Calculated properties

r²SCAN shifted to the HSE06 gap predicts that YbYAl₆(BO₃)₈ [R32] has an onset of direct absorption at 1 per μm of 3.99 eV, a theoretical onset above band gap of 0.01 eV, an onset of direct absorption at 10 per μm of 4.01 eV, a direct absorption at 589 nm of 0.00 per μm and an efficiency of an ideal solar cell 0.5 μm thick by direct absorption of 0.0 %. r²SCAN+U gives Ba2CoO4 [Pnma] a mean electron mass of 14.00 m_e. r²SCAN gives NbCuIn [I4mm] a quadrupole coupling size (Cu) of 1.87 MHz, a highest NQR line (Cu) of 0.937 MHz, a field gradient Vzz (In) of -6.90 ×10²¹ V/m², a field gradient's asymmetry (In) of 0.00, a quadrupole coupling size (In) of 129 MHz and a highest NQR line (In) of 21.5 MHz. r²SCAN+U predicts that RbMnAs₂O₇ [P-1] has a Neel temperature of 30 K, a mean field temperature of 41 K, a Curie Weiss temperature of 4.6 K, a magnon bandwidth of 8.3 meV, a fastest magnon speed of 2.1 km/s and a slowest magnon speed of 1.2 km/s.